Calculations on AlSeBr7 (space group Pc, monoclinic) with r²SCAN+rVV10 yield a 3p-projected electron count per Al site in the occupied bands of 1.6, a 4p-projected electron count per Se site in the occupied bands of 3.3, a 4p-projected electron count per Br site in the occupied bands of 5.2 and a normalized first moment of the occupied Br 4p projected density of states about the VBM of -1.41 eV.
Calculations on barium yttrium telluride (BaYTe2) (space group R3m, rhombohedral) with r²SCAN+rVV10 yield a CIELAB lightness of 46, an a* coordinate in CIELAB color space of -4, a color parameter b* of -14 and a CIELAB chroma C* of 14.